First-principles data

1. the reaction ScHCl2* → ScCl2* + H* on Al/Sc-terminated Al3Sc(111): rev-vdW-DF2 Sc–H distance in the transition state, breaking bond 2.78 Å, magnitude of the imaginary vibrational wavenumber at the saddle point, slab kept rigid 390 cm-1, net charge on the adsorbate at the saddle point (Bader partitioning) -0.80 e, ZPE difference between transition state and initial state -0.03 eV